Calculated properties

With transition-state theory on HSE06-D3(BJ)//r²SCAN+rVV10, we obtain for the reaction N-H* + Ti(NMe2)4 → N-Ti(NMe2)3* + HNMe2 (Ti(NMe2)4 = tetrakis(dimethylamido)titanium) at a full inhibitor layer of acetic acid (bound by AcOH + NH2* → C2H3O2* + NH3; 4.3 per nm²) on non-crystalline Si₃N₄ with 4.3 surface NH₂ and 4.3 surface NH per square nanometer (1.16 nm² supercell, gas pressure 10 Pa) (remark: not checked against measurements; its edge-sharing tetrahedra may be unusually reactive; one patch of a glass that a learned potential made; the slab has a lower form; with estimated vibrations) a log10 of the site-normalized net reaction rate in s⁻¹ at 150 °C, with competing channels neglected of -14.8, a log10 of the site-normalized net reaction rate in s⁻¹ at 250 °C, with competing channels neglected of -12.9 and a log10 of the site-normalized net reaction rate in s⁻¹ at 350 °C, with competing channels neglected of -11.6. With transition-state theory on HSE06-D3(BJ)//r²SCAN+rVV10, we obtain for the reaction O-H* + ZrCl4 → O-ZrCl3* + HCl at a full inhibitor layer of (dimethylamino)trimethylsilane (bound by SiMe3(NMe2) + H* → SiC3H9* + C2H7N; 2.8 per nm²), less one molecule per cell, on OH-terminated amorphous SiO₂ (4.1 OH nm⁻²) (1.45 nm² supercell, gas pressure 10 Pa) (remark: not checked against measurements; one patch of a glass that a learned potential made; the slab has a lower form; with estimated vibrations) a log10 of the site-normalized net reaction rate in s⁻¹ at 150 °C, with competing channels neglected of 3.5, a log10 of the site-normalized net reaction rate in s⁻¹ at 250 °C, with competing channels neglected of 2.8 and a log10 of the site-normalized net reaction rate in s⁻¹ at 350 °C, with competing channels neglected of 2.3. Calculations on the reaction [C2F3O2]* + Ru(EtCp)2 → EtCp* + [C2F3O2]Ru(EtCp)* (Ru(EtCp)2 = bis(ethylcyclopentadienyl)ruthenium) at a full inhibitor layer of CF3COOH (bound by CF3COOH → C2O2F3* + ½ H2; 6.3 per nm²), less one molecule per cell, on bare ruthenium(0001) (1.57 nm² supercell, gas pressure 10 Pa) with transition-state theory on rev-vdW-DF2//r²SCAN+rVV10 (remark: not checked against measurements; from a constrained structure, not a true saddle; the final products' energy is unknown; with estimated vibrations) yield a log10 of the site-normalized net reaction rate in s⁻¹ at 150 °C, with competing channels neglected of -61.1, a log10 of the site-normalized net reaction rate in s⁻¹ at 250 °C, with competing channels neglected of -49.7 and a log10 of the site-normalized net reaction rate in s⁻¹ at 350 °C, with competing channels neglected of -42.0.